First-principles data

We ran r²SCAN on an In atom (neighbours O at 2.10, 2.12, 2.19, 2.22, 2.22 and 2.29 Å; nearest metal Zn at 2.97 Å; 5.39 Å from the defect) at an O vacancy holding one H (charge 0; as H on metal; the missing O was bonded to 1 In and 2 Zn; nearest metals Zn at 1.9 Å, In at 2.2 Å, Zn at 2.2 Å, In at 2.8 Å and Zn at 3.1 Å) in amorphous multicomponent oxide with In, Ga and Zn cations in a mole ratio of 2:1:3 (remark: not checked against measurements; a learned potential made the glass; it may ionize in a larger cell; this method's Ga and In couplings were 30 to 70% too small in two measured radicals; the isotropic part lacks core polarization; this form is never the stable one in HSE06) and found that its Fermi contact term for ¹¹⁵In is 80.5 MHz, its ¹¹⁵In hyperfine interaction along the principal axis of weakest coupling is 77.7 MHz, its A_mid(¹¹⁵In) (hyperfine principal value of intermediate magnitude) is 78.0 MHz and its ¹¹⁵In hyperfine coupling tensor principal component (largest in magnitude) is 85.8 MHz. When the Cu-C pair (Cu_{i}–C_{O}) in alpha-quartz silicon dioxide (spin magnetic moments of 0 and 1 μB in charge states +3 and +2, respectively, metastable in charge state +2) is calculated with r²SCAN (remark: the same atoms are lower as another defect; a lower electronic state was found; the pair isn't bound at some charges; an unsure charge correction; such energies were too low in their lab check), the vertical PL energy, conduction band electron captured by the defect at q = +3 is 4.74 eV and the vertical optical ionization energy, hole to the valence band, initial charge state +3 is 1.87 eV. When B on Si's site next to Si on Hf's site in HfSiO4 [I41/amd] (in its lowest form at each charge) is calculated with r²SCAN (remark: not checked against measurements), the charge-state transition level (-1/-2) referenced to the VBM is 4.95 eV, the dε(-1/-2)/dP, referenced to the VBM is 72 meV/GPa and the pressure coefficient of E_C − ε(-1/-2) is -47 meV/GPa. When the aqueous reaction Sn(OH)3-OSi(OH)3 + F⁻ (Sn–O cleavage, Sn silicate cluster model) (explicit solvation by 3 further H2O, 1 mol dm⁻³ etchant, mechanism in which the metal first coordinates the new ligand) is calculated with r²SCAN-D4/SMD//B3LYP-D4 (remark: this method missed its lab check; the metal has fewer neighbors than in many solids, so may react far more easily than its film; the metal may hold too few waters; ωB97M-V's barriers on metals are below measured ones; forms with a further bridge, which can be much lower, were left out), the activation free energy at 25 °C (largest rise from the reactants or any earlier minimum) is 43.5 kJ mol⁻¹ and the log10 of the Eyring rate constant per bond (s⁻¹) at 25 °C and 1 M etchant is 5.2. When Cd_In at the P core of the 30° Shockley partial dislocation in indium(III) phosphide [F-43m] (Burgers vector 1/6⟨112⟩, line along ⟨110⟩, glide plane (111), core structure: glide set, with its core atoms paired along the line, one defect per 16.7 Å of line) is calculated with HSE06 on r²SCAN geometries (remark: the same calculation in r2SCAN missed its lab check in Si; includes the potential of a charged line, which depends on the cell), the binding energy to the dislocation (positive = attractive) at a Fermi level 0.55 eV above the VBM is 0.41 eV and the binding energy to the dislocation (positive = attractive) at a Fermi level 1.29 eV above the VBM is 0.41 eV. We ran r²SCAN on a Fe-on-Hf substitution (FeHf) in hafnium monocarbide [Fm-3m] (rich limits from the elemental reference phases or the onset of spontaneous vacancy formation, neglecting secondary compound phases) (remark: not checked against measurements) and found that its solution energy of Fe under Hf-rich conditions, relative to bulk Fe is 4.37 eV and its solution energy of Fe under C-rich conditions, relative to bulk Fe is 2.93 eV. We ran HSE06 (partly with r²SCAN force constants) + T-matrix and Boltzmann transport on a Sb-on-Te substitution (SbTe) in zinc telluride (charge state -1, free-carrier scattering neglected, defect concentration 1 × 10²⁰ cm⁻³) (remark: the same calculation in r2SCAN missed its lab check on dopants that give free carriers; the defect's scattering is probably a little low; the change in the bonds probably reaches beyond the atoms calculated) and found that its κ_lat at room temperature with the defect modeled as a pure force-constant perturbation is 17.0 W m-1 K-1. When rutile-phase TiO2 containing 1 La and 1 P in place of Ti atoms per 16 formula units (most stable configuration found, cell and ions fully relaxed, P1 symmetry, ideal rutile axes (a ≤ b)) is calculated with LDA (remark: not checked against measurements; the rutile cell is partly reconstructed; the rutile cell can't hold a distortion that may lower it; the cell is polar, so this may be a frozen ferroelectric's response; undoped rutile TiO2 comes out much too soft; includes local shifts around the defects), the ionic dipole moment per unit volume from formal charges is 32.1 μC cm⁻². We ran r²SCAN with semicore states on an O atom (bonded to 3 Ga at 1.84 to 2.01 Å) in amorphous oxide of Ga and Zn in the atomic ratio 1:1 (quenched structure 4, no defects) (remark: such values missed their lab check; a learned potential made the glass) and found that its ¹⁷O quadrupole coupling constant (C_Q) is 5.10 MHz. When the Se-Sb pair (SeSi–SbSi) in silicon (minimum-energy configuration at every charge state) is calculated with DD-r²SCAN, the algebraically smallest eigenvalue of P_ij, the elastic dipole tensor, in the 0 charge state (positive if the crystal expands) is 6.8 eV, the median of the three elastic dipole tensor eigenvalues for the defect with charge 0 (positive when the crystal tends to expand) is 6.8 eV and the largest principal value of the elastic dipole tensor in charge state 0 (positive for lattice expansion) is 14.6 eV. We ran r²SCAN on r²SCAN+rVV10 geometries on a surface Hf atom (bonded to 5 O and H; 0.9 Å below the adsorbate-free surface's top heavy atom; one of 2 alike) beside reacted GeH4 (split into GeH3 (on O) and H (on Hf)) on pristine (001) facet of m-HfO2 (surface coverage 0.95 nm⁻²) (remark: the surface is metastable, as it has a lower form; other products may be lower) and found that its Hf Bader charge (ground state) is 2.59 e, its q_Bader(Hf) with the core hole (hole charge included) is 2.70 e and its peak-to-peak variation of the initial-state hafnium 4f7/2 shift among like atoms is 0.18 eV. When O3 on CH2CHCH2-precovered Rh(211) (2.8 CH2CHCH2/nm²) (1.07 nm² surface supercell) is calculated with rev-vdW-DF2 (remark: this method missed its lab check on clean surfaces; an adsorbed state may be short-lived; it may split as it lands), the adsorption energy E_ads (negative = bound) is -2.72 eV and the weakening of adsorption relative to the clean surface (positive if weaker) is 0.32 eV. We ran r²SCAN on r²SCAN+rVV10 geometries on a surface Pt atom (bonded to 9 Pt, and to Ru of the adsorbate; 1.2 Å below the adsorbate-free surface's top heavy atom; one of 2 alike) beside the adsorbed product of the step RuCp2 → Ru(C5H5)* + C5H5* on (2×2) phase of fcc-site O on Pt(111) at 1/4 ML coverage (surface coverage 0.94 nm⁻²) (remark: the program warned about the relaxation's electronic state; the product may have lower forms) and found that its Pt Bader charge (ground state) is -0.12 e and its q_Bader(Pt) with the core hole (hole charge included) is -0.06 e. When Cu on Ga's site next to Se on As's site in zinc-blende GaAs [F-43m] (in its lowest form at each charge) is calculated with HSE, the ΔV_rel (q = -1, E_F = E_V) is -3.0 Å3, the relaxation volume of the defect with charge -1, electron chemical potential at the CBM is -21.7 Å3, the ∂E^f/∂ε_biax, (001) plane, tensile ε > 0, q = -1, E_F = VBM is 15 meV/%, the dE_f/dε for uniaxial stress ∥ [110] (ε > 0 in tension, q = -1, E_F = E_VBM, min. over orientations) is 5 meV/% and the formation energy change per unit tensile strain under [110] uniaxial stress, highest value over orientations, q = -1, E_F at the valence band maximum is 10 meV/%. When an O vacancy near an interface of the Hf0.5Zr0.5O2/SiO2/Si(001) stack (0.1 Å into the amorphous Hf0.5Zr0.5O2 from interface 2, the first interface of SiO2 with Hf0.5Zr0.5O2, at a site bonded to 1 Si + 2 Zr) is calculated with HISS (remark: one site in one model; one charge is only metastable; the glass itself may hold the carrier; not converged with the cell's size; the same calculation in HSE06 missed its lab check), the (0/-1) charge transition level above the Si VBM is 1.52 eV. When the N-Mg pair (NO–MgZr) in monoclinic zirconium oxide [P2_1/c] (q = +2, S = 1/2, 3-fold coordinated O site with a mean Zr–O distance of 2.09 Å, approximate C1 symmetry) is calculated with HSE, the total spin population on the Mg atoms is 0.02 electrons, the total spin population on the N atoms is 0.56 electrons, the total spin population on the O atoms is 0.37 electrons and the total spin population on the Zr atoms is 0.05 electrons.